First-principles data

When the reaction 2 SiC4H11O3* → SiC4H12O3* + C4H9 + SiHO3* at a full inhibitor layer of butyltrihydroxysilane (bound by Si(nBu)(OH)3 → SiC4H11O3* + ½ H2; 5.1 per nm²) on bare Ru(0001) (1.57 nm² cell) is calculated with r²SCAN+rVV10, the Bader atomic charge of the Ru atom taking part in the reaction, at the transition state is 0.10 e, the Bader atomic charge of the Si atom taking part in the reaction, at the transition state is 2.88 e and the Bader atomic charge of the C atom taking part in the reaction, at the transition state is -0.15 e.